| Formula | Symmetry | Theory | Energy of formation [eV per atom] |
|---|---|---|---|
| NbTeSeBr2 | C2/m | r²SCAN+rVV10 | -0.8 |
| InSrLiAs2 | P3m1 | r2SCAN | -0.9 |
| Be3Cu4B3S10 | C2 | PBE | -0.5 |
| Au3Ca3Sb4 | I-43d | r2SCAN | -0.7 |